Simulation summary

Be3CdSe2Te2 in Fmm2
functional: hybrid DFT (HSE06)
remark: doubtful: it includes the strain energy of another functional's geometry
mixing energy relative to Be2SeTe and Cd2SeTe in the P-4m2 structure: 50.52 meV atom⁻¹

BeCd3Se2Te2 in Fmm2, #42
functional: PBEsol+D3(BJ)
remark: doubtful: it includes the strain energy of another functional's geometry
mixing energy relative to Be2SeTe and Cd2SeTe in the P-4m2 structure: 11.08 meV atom⁻¹